crystal, symmetry, system, functional, remark, mean electron mass [m_e], expt.
GaAl5P4As2, Cm, -, r2SCAN+rVV10, doubtful, 0.42, -
C6H12N2S4, P-1, under an applied pressure of 2 GPa, TASK, -, 0.54, -
Ag2PdHg2Cl8, C2/m, -, r²SCAN, -, 1.71, -
CdS, P3m1, -, r²SCAN, -, 0.15, "CdS (wurtzite, zincblende): electron mass 0.21 m_e (300 K)"
Tl3WO3F3, R3, under an applied pressure of 8 GPa, AM05, -, 0.64, -
ordered ZrI2.5Cl0.5, Amm2, -, HSE06+D3(BJ), doubtful: this method may have relaxed the cell to another structure than the given one, 0.78, -
Ba2GeF8, C2/m, -, GGA-PBEsol, -, 0.70, -
Mg2HgSe2Te, Cmc21, -, LAK, -, 0.20, -
Li4HF3, Pm-3m, +0.75% axial strain in the [111] direction, WC, -, 1.21, -
ordered WTe1.75Se0.25, Cm, -, TPSS, -, 0.63, -
NaSbV4O12, P-1, +3% biaxial strain in the (001) plane, GGA-PBEsol, -, 3.04, -
moganite (silica), -, "+1.6% (010) biaxial strain, out-of-plane dimension fixed", GGA-PBEsol, -, 0.51, "SiO2 (amorphous): electron mass 0.5 m_e (film, tunnelling effective mass, thermally grown thin oxide, Fowler-Nordheim tunnelling)"